At the DFT-r2SCAN level, C14 Laves phase KAu2 [P63/mmc] shows a states at Fermi level with spin-orbit coupling of 0.23 per eV per atom. According to DFT-r2SCAN, La4IrAu2 [C2/m] has a states at Fermi level with spin-orbit coupling of 0.91 per eV per atom.